## Bi2 Co3 In2 Pd3 in #25
PBEsol results
D(E) averaged from about 0.2 eV below to about 0.2 eV above E_F: 0.766 states/eV per atom
degree of spin polarisation around E_F: -27.62 %
maximum local spin moment: 1.334 μB

## PtPb2 in P-3m1, on the lattice of PtSb2
r²SCAN+rVV10 results
D(E) averaged from about 0.2 eV below to about 0.2 eV above E_F: 0.445 states/eV per atom
⟨v_F⟩: 11.93 10⁵ m/s

## Fe2P-type Pd2Ge
RPBE results
D(E) averaged from about 0.2 eV below to about 0.2 eV above E_F: 0.215 states/eV per atom

## Sn1 Te2, 2D sheet
PBEsol results
D(E) averaged from about 0.2 eV below to about 0.2 eV above E_F: 0.513 states/eV per atom